Simulation summary

| Crystal | Space group | System | Method | Remark | Result |
|---|---|---|---|---|---|
| SnZrTe2S2 | - | 2D sheet | DFT-PBEsol | doubtful | work function 5.45 eV |
| Pd6Sb2P | #157 | neutral palladium-site vacancy (V_Pd) (11-fold site), 27-atom cell, chemical potentials of the pure elements | DFT-r2SCAN | - | formation energy 0.39 eV |
| Nb3Si2 | #127 | substitutional iridium on the niobium site (Ir_Nb) (6-fold site), substitution level 1/18 | GAM | - | density of states within about 0.4 eV of the Fermi level 0.561 states/eV per atom |
| Ga2Au4Mg2Sr3 | #164 | neutral strontium-site vacancy (V_Sr) (next to 6 Au and 6 Ga), 44-atom cell, chemical potentials of the pure elements | SCAN+rVV10 | doubtful: it includes the strain energy of another functional's geometry | formation energy 3.60 eV |
| Ba6Ni5O15 | R32 | Mg substituting for Ni (site 3 of 3), 1 in 5 | DFT-r2SCAN | - | lattice constant a 10.11 Å; lattice constant c 12.63 Å; mean distance from the doped site to its 6 nearest neighbours 2.043 Å; change in volume per atom 2.872 % |
| Sn2SSe3 | #8 | 2D sheet, 1 layer thick | DFT (LDA) | doubtful | electron affinity 5.48 eV |
| perovskite TiYO3 | #62 | - | PBEsol+DMFT | - | largest lasting moment of a d shell in the paramagnet 0.878 μB; largest instantaneous moment of a d shell 1.333 μB |
| PdV7 | #139 | neutral vanadium-site vacancy (v_V) (next to 2 Pd and 12 V), calculated in a cell of 32 atoms | r2SCAN+rVV10 | - | density of states within about 0.4 eV of the Fermi level 1.098 states/eV per atom |
| HfZr2Rh2NiAl3 | Amm2 | (010) surface, 12.1 Å film | DFT-r2SCAN | - | density of states within about 0.2 eV of the Fermi level 0.674 states/eV per atom |
| In4Cu15 | #123 | substitutional lead on the indium site (Pb_In) (site 1 of 2), 12.5% Pb doping | DFT (LDA) | doubtful | density of states within about 0.4 eV of the Fermi level 0.335 states/eV per atom |
| Pd7B3 | #186 | neutral palladium-site vacancy (V_Pd) (site 3 of 3), calculated in a cell of 40 atoms | DFT-r2SCAN | - | largest shift of a host atom 0.145 Å |
| PtPd3Co8Ni4 | #156 | - | EAM (force field) | - | volume 12.2 Å³/atom |